crystal	symmetry	method	result	measured
ZnBeSi2O6	R-3, no. 148	r2SCAN+rVV10	static dielectric constant ε_0 6	-
MgSnP2	P-4m2, no. 115	r2SCAN meta-GGA	density 3.42 g cm⁻³; decomposition energy ΔE_d (compound minus competing phases) 19 meV/atom; cohesive energy E_c 3.33 eV/atom	-
Hg2GeS4	Pmn2_1, no. 31	r2SCAN meta-GGA	V/N 25 Å^3/atom	-
2H-WSe2	P6_3/mmc, no. 194	r2SCAN meta-GGA	density 8.69 g cm⁻³; decomposition energy ΔE_d (compound minus competing phases) -613 meV/atom; cohesive energy E_c 4.95 eV/atom	density = 9.35 g/cm³ (2H), cohesive energy = 5.13 eV per atom (heats of formation)